When α-Ga4GeO8 (sheared by +4.5% between the [010] and [001] axes) is calculated with DFT (LDA), the mean electron effective mass is 0.26 electron masses.
We ran HSE06@PBE on BeZnSe2 (space group #156) (sheared by +3% between the [0001] and [11-20] axes) and found that its calculated smallest direct gap is 3.114 eV.
We ran DFT (LDA) on FePt2Ni (space group #123) (remark: not the ground state) and found that its density of states within about 0.2 eV of the Fermi level is 1.052 states/eV per atom, its mean Fermi velocity is 3.037 10⁵ m/s, its spin polarisation near the Fermi level is -50.66 %, its shear modulus (Hill average) is 109.6 GPa, its Young's modulus (Hill average) is 288.7 GPa and its elastic constant C11 is 377.2 GPa.
When RuFe3Pb4 (space group #146) is calculated with TPSS (remark: doubtful: it includes the strain energy of another functional's geometry), the formation energy is 0.54 eV per atom.
When ordered Cd0.5Hg0.5Br2 (space group #115) is calculated with r2SCAN+rVV10, the hole mass (harmonic mean over directions) is 0.769 m_e.
When NiAuIn (space group #194) is calculated with DFT (PBE), the lattice constant a is 4.607 Å, the lattice constant c is 5.643 Å, the density is 11.86 g/cm³ and the mean distance to the nearest neighbour is 2.714 Å.
When K2CuSbCl6 (space group #225) is calculated with DFT (PBEsol), the calculated band gap is 0.52 eV.
We ran DFT (PBE) on W2TaGeSi5 (space group #8) and found that its volume is 14.3 Å³ per atom.